Crystal	System	Theory	Remark	Result
T-phase (P42/nmc) ZrO$_{2}$ (110) film with 8 layers of metal ions and vacuum on both sides	indexed with a = 3.6 Å, b = 3.6 Å, c = 5.2 Å, slab cell relaxed in plane, per-area values normalized to the as-cut area, no adsorbates	one-shot HSE06 on r²SCAN+rVV10 orbitals and geometries	this method missed its lab check; the k-mesh can miss a band edge	ionisation energy from the bulk band edge (mean of both faces) 8.90 eV
polar o-phase (Pca21) HfO$_{2}$ (001) film with 12 layers of metal ions and vacuum on both sides	polar axis: c, supercell: 1×2, negative-to-positive face transfer: 1 O²⁻ per 52 Å²	one-shot HSE06 on r²SCAN+rVV10 orbitals and geometries	not checked against measurements; the k-mesh can miss a band edge	ionization potential of the positively poled surface 8.33 eV; IP on the negative side of the polarization 8.28 eV; EA (positive polar face) 3.36 eV; EA (negative polar face) 3.32 eV; theoretical E$_{g}$ (counting any surface states) 4.96 eV
polar o-phase (Pca21) Hf$_{0.5}$Zr$_{0.5}$O$_{2}$ (100) film with 6 layers of metal ions and vacuum on both sides	polar c axis, layer-by-layer Hf/Zr ordering, 2 adsorbed H$_{2}$O per face per 26 Å² surface unit cell	HSE06 on r²SCAN+rVV10 geometries	this method missed its lab check; sensitive to the arrangement of H; the k-mesh can miss a band edge	bulk-referenced IP on the positive side of the polarization 6.81 eV; ionization energy from the bulk VBM at the negative polar surface 6.75 eV